[HISS] Sc3NiAl5 (P31m), neutral Sc-on-Al antisite (6-fold site), 27-atom cell: density of states N(E) averaged over approximately EF ± 0.4 eV = 0.297 states/eV per atom
[OFR2] Mg4La2PdAu (Amm2), Pt substituting for Au, 1 in 4: density of states N(E) averaged over approximately EF ± 0.4 eV = 0.609 states/eV per atom
[r2SCAN] Mo₅Ir₄Rh (P4/mmm, #123): density of states N(E) averaged over approximately EF ± 0.4 eV = 0.575 states/eV per atom
[optB88-vdW] CaPtAuAl₂ (P4/nmm, #129), neutral V_Ca center, 30-atom simulation cell: density of states N(E) averaged over approximately EF ± 0.4 eV = 0.497 states/eV per atom
[HSE03] Ta2W3Mo3 (Pmm2), neutral O interstitial, 32-atom cell: density of states N(E) averaged over approximately EF ± 0.4 eV = 0.393 states/eV per atom
[LDA] Ti₄Al₃ (Cmmm, #65), neutral V_Ti center (15-fold site), 28-atom simulation cell: density of states N(E) averaged over approximately EF ± 0.4 eV = 0.832 states/eV per atom
[r2SCAN] ZrNiAl (P-62m, #189), Hf_Zr center, on 1 of 9 sublattice sites: density of states N(E) averaged over approximately EF ± 0.4 eV = 0.493 states/eV per atom
[PBEsol] YNiP (P6₃/mmc, #194): density of states N(E) averaged over approximately EF ± 0.4 eV = 0.474 states/eV per atom
[r2SCAN] Ta₅W₃ (P4/mmm, #123), neutral V_Ta center (site 1 of 3), 32-atom simulation cell: density of states N(E) averaged over approximately EF ± 0.4 eV = 0.933 states/eV per atom
[PBEsol] Au7GaSn2Sb2 (I4/mmm), neutral Ga-on-Au antisite (10-fold site), 24-atom cell: density of states N(E) averaged over approximately EF ± 0.4 eV = 0.436 states/eV per atom
[HISS] CaMgCu₂P₂ (P-3m1, #164), neutral Pᵢ center, 24-atom simulation cell: density of states N(E) averaged over approximately EF ± 0.4 eV = 0.208 states/eV per atom
[r2SCAN] V₁₂Ga₃Sn (Pmmm, #47): density of states N(E) averaged over approximately EF ± 0.4 eV = 1.281 states/eV per atom